Calculated properties

transition-state theory on rev-vdW-DF2//r2SCAN+rVV10 predicts that the reaction [C2F3O2]* + Ru(tmm)(CO)3 → [C2F3O2]Ru(tmm)(CO)2* + CO (Ru(tmm)(CO)3 = tricarbonyl(trimethylenemethane)ruthenium) at a full inhibitor layer of CF3COOH (bound by CF3COOH → C2O2F3* + ½ H2; 6.3 per nm²), less one molecule per cell, on Ru(0001) (clean surface) (1.57 nm² supercell, gas pressure 10 Pa) (remark: not checked against measurements; a higher saddle may lie on the way; an unconfirmed saddle; with estimated vibrations) has a log10(k/s⁻¹) from the adsorbed state at 250 °C of -13.9.
transition-state theory on optB88-vdW//r2SCAN+rVV10 predicts that the reaction O-[C4H12NSi]* + TiCl4 → O-TiCl3* + [C4H12NSi]Cl at a full inhibitor layer of bis(dimethylamino)dimethylsilane (bound by SiMe2(NMe2)2 + H* → SiC4H12N* + C2H7N; 2.1 per nm²) on amorphous SiO2 with 4.1 OH per nm² (1.45 nm² cell, gas at 10 Pa) (remark: not checked against measurements; one patch of a glass that a learned potential made; the slab has a lower form; with estimated vibrations) has a log10(k/s⁻¹) from the adsorbed state at 250 °C of -3.1.
transition-state theory on optB88-vdW//r2SCAN+rVV10 predicts that the reaction GaMe3 → GaMe2* + Me* (GaMe3 = trimethylgallium) on a-Al2O3 with an OH site density of 7.2 sites/nm² (1.11 nm² supercell, gas pressure 10 Pa) (remark: r2SCAN+rVV10 missed its lab check on sticking probabilities; includes a surface proton's move; one patch of a glass that a learned potential made; other bonds change too; the slab has a lower form; with estimated vibrations) has a log10(k/s⁻¹) from the adsorbed state at 250 °C of -2.1.
transition-state theory on ωB97M-V//r2SCAN+rVV10 gives the reaction O-H* + HfCp2Cl2 → O-Hf(C5H5)Cl2* + CpH (HfCp2Cl2 = dichlorobis(cyclopentadienyl)hafnium) at a full inhibitor layer of bis(dimethylamino)dimethylsilane (bound by SiMe2(NMe2)2 + H* → SiC4H12N* + C2H7N; 1.7 per nm²), less one molecule per cell, on a-HfO2 with an OH site density of 6.7 sites/nm² (1.19 nm² supercell, gas pressure 10 Pa) (remark: not checked against measurements; from a constrained structure, not a true saddle; one patch of a glass that a learned potential made; with estimated vibrations) a log10(k/s⁻¹) from the adsorbed state at 250 °C of -11.1.